First-principles data

With r²SCAN+rVV10, we obtain for PbSbTeSeI (space group R3̄m, #166) a shear modulus of 15 GPa and a Young's modulus of 38 GPa.

With DFT (r2SCAN), we obtain for RbSc₃O₅ (space group R32, #155) a shear modulus of 59 GPa and a Young's modulus of 153 GPa.